Computed values

compound & space group & theory & remark & formation energy [eV per atom] \\
\hline
CdMnO2 & P3m1 & DFT (PBEsol) & - & -1.11 \\
Ni$_4$PdPt$_3$Si$_8$ & Pm, monoclinic & DFT-LDA & doubtful: it includes the strain energy of another functional's geometry & -0.63 \\
Gd2CF2 & P-3m1 & SevenNet-l3i5 (machine-learned potential) & - & -2.42 \\
CuAlSn2O6 & R3 & DFT (PBE) & - & -1.63 \\